First-principles data

Task: estimate the GGA-PBEsol result for GaP (gallium phosphide).
Answer: length of lattice vector a 5.440 Å, mass per unit volume 4.155 g/cc, average nearest-neighbor distance ⟨dNN⟩ 2.355 Å and mean separation ⟨d⟩ between gallium and its 4 closest neighbors 2.355 Å
When it is measured, a = 5.449 Å (zincblende) and the density is 4.138 g/cm³ (cubic, 300 K).

Task: estimate the LDA result for cubic Hf4CN3 (Pm-3m).
Answer: mass per unit volume 14.06 g/cc, average nearest-neighbor distance ⟨dNN⟩ 2.246 Å, length of lattice vector a 4.493 Å, mean separation ⟨d⟩ between carbon and its 6 closest neighbors 2.246 Å and mean separation ⟨d⟩ between nitrogen and its 6 closest neighbors 2.246 Å

Task: estimate the GGA-PBEsol result for the (0001) surface of hcp La (P63/mmc) (6.0 Å film).
Answer: surface energy σ 0.74 J/m^2

Task: estimate the GGA-PBE result for a (11-20)-oriented rhombohedral MgSiN2 surface (R3m) (slab thickness = 6.2 Å).
Answer: ionisation energy 4.94 eV

Task: estimate the PBE+D3(BJ) result for a two-dimensional structure of trigonal PtS2 (platinum sulfide) (P-3m1) (4-layer).
Answer: ionisation energy 5.30 eV

Q: What does GGA-PBE give for a (100) slab of orthorhombic Ni3Sn intermetallic (Pmmn) (slab thickness = 8.4 Å)?
A: The work function is 4.83 eV.

Q: What does HSE06@PBE give for a (11-20)-oriented w-BN surface (P63mc) (slab thickness = 5.1 Å)?
A: The calculated electronic band gap is 5.43 eV.
Measurements on bulk BN (phase not stated) find a band gap of 6.4 eV (300 K, indirect).

Q: What does GGA-PBEsol give for triclinic Hg2Mg3ZnSe6 (mercury magnesium zinc selenide) (P1)?
A: The mass per unit volume is 5.321 g/cc, the average nearest-neighbor distance ⟨dNN⟩ is 2.528 Å, the length of lattice vector a is 7.280 Å, the lattice parameter b is 7.281 Å, the lattice parameter c is 7.283 Å and the mean separation ⟨d⟩ between zinc and its 4 closest neighbors is 2.458 Å.